Calculated properties

* La<sub>3</sub>Zn<sub>2</sub>Sn<sub>2</sub> in Immm, (010) slab, 9.0 Å film: WC calculated band gap 0.00 eV
* VNbO<sub>4</sub> in Cmm2, (100) slab, 13.1 Å film: HSE06 calculated band gap 0.00 eV